{"formula": "LiBaVF6", "sg": "C2", "xc": "r2SCAN+U", "mean local plus induced spin moment per V atom [μB]": 2}
{"formula": "CoCrS3", "sg": "P21/m", "xc": "r2SCAN shifted to the HSE06 gap", "refractive index at 589 nm at 13° to the c axis": 4.01, "real part of the refractive index at 589 nm with the electric field 26° off the a axis": 4.78, "refractive index at 589 nm for light polarized along b": 4.99}
{"formula": "TaCuZnGa", "sg": "Pmmm", "xc": "DFT-r2SCAN", "real part of the dielectric function at 633 nm": 6.1, "ε_2 at 633 nm": 12}
{"formula": "Sc4Co7Si6", "sg": "Im-3m", "xc": "DFT-r2SCAN", "shear modulus [GPa]": 117, "elastic modulus (E) [GPa]": 282, "Poisson's ratio": 0.21, "crystallographic density D_x [g/cm^3]": 5.64, "bulk modulus of elasticity [GPa]": 159, "universal anisotropy index (5G_V/G_R + K_V/K_R − 6)": 0.06}
{"formula": "AgAlSnS4", "sg": "Imma", "xc": "DFT-r2SCAN", "shear modulus [GPa]": 30.2, "elastic modulus (E) [GPa]": 80.3, "Poisson's ratio": 0.33, "crystallographic density D_x [g/cm^3]": 4.39, "bulk modulus of elasticity [GPa]": 78.4, "universal anisotropy index (5G_V/G_R + K_V/K_R − 6)": 1.3}
{"formula": "C12H28N6NiO6", "sg": "P-1", "xc": "r2SCAN+rVV10", "magnetic polarization J [T]": 0.057}
{"formula": "CuCrHfS4", "sg": "Cm", "xc": "DFT-r2SCAN", "mean Cu Bader volume [Å^3]": 14.2, "mean Cr Bader volume [Å^3]": 9.8, "mean Hf Bader volume [Å^3]": 12.0, "mean S Bader volume [Å^3]": 25.2}
{"formula": "C11H15FN2O5", "sg": "C2", "xc": "r2SCAN+rVV10 shifted to the HSE06 gap", "refractive index at 589 nm at 48° to the c axis": 1.57, "refractive index at 589 nm for light polarized along b": 1.63, "real part of the refractive index at 589 nm with the electric field 11° off the a axis": 1.74}
{"formula": "KCdMnBr5", "sg": "C2/c", "xc": "r2SCAN+U+rVV10 shifted to the HSE06 gap", "absorption threshold for vertical transitions at α = 1 μm⁻¹ [eV]": 3.97, "calculated absorption edge offset above E_g [eV]": 0.13, "absorption threshold for vertical transitions at α = 10 μm⁻¹ [eV]": 4.52, "direct-transition absorption coefficient α(589 nm) [per μm]": 0.00, "maximum theoretical PV efficiency for a 0.5-micrometer-thick absorber (direct absorption only) [%]": 0.0}
{"formula": "CdZnO2", "sg": "I-42d", "xc": "DFT-r2SCAN", "electric field gradient (EFG) V_zz at cadmium nuclei [×10²¹ V/m²]": 4.53, "(V_xx − V_yy)/V_zz at the Cd site": 0.00, "electric field gradient (EFG) V_zz at zinc nuclei [×10²¹ V/m²]": -0.68, "(V_xx − V_yy)/V_zz at the Zn site": 0.00, "magnitude of C_Q(Zn) [MHz]": 2.00, "highest-frequency Zn NQR line [MHz]": 0.599}
{"formula": "Tl3Pr2AcS6", "sg": "C2/m", "xc": "r2SCAN+rVV10", "effective mass of holes along c* [m_e]": 0.26, "m*_h,a [m_e]": 0.51, "hole effective mass along b [m_e]": 0.51}
{"formula": "NpCoGe2", "sg": "Cmcm", "xc": "DFT-r2SCAN", "density of states at the Fermi level with spin-orbit coupling [per eV per atom]": 0.61}
{"formula": "discandium carbide", "sg": "P-31m", "xc": "DFT-r2SCAN", "electric field gradient (EFG) V_zz at scandium nuclei [×10²¹ V/m²]": -6.01, "(V_xx − V_yy)/V_zz at the Sc site": 0.94, "magnitude of C_Q(Sc) [MHz]": 32.0, "highest-frequency Sc NQR line [MHz]": 6.21}
{"formula": "Zn2GeSiN4", "sg": "I-4", "xc": "DFT-HSE06", "calculated band gap E_g [eV]": 4.01}
{"formula": "La2YMgCo", "sg": "P4/mmm", "xc": "DFT-r2SCAN", "PDOS(E_F) of lanthanum 5d orbitals per eV per atom of La": 1.55, "PDOS(E_F) of lanthanum 4f orbitals per eV per atom of La": 0.20, "PDOS(E_F) of yttrium 4d orbitals per eV per atom of Y": 1.67, "PDOS(E_F) of cobalt 3d orbitals per eV per atom of Co": 0.36}
{"formula": "potassium trifluoroargentate(II)", "sg": "Pnma", "xc": "DFT-r2SCAN", "bulk modulus [GPa]": 49}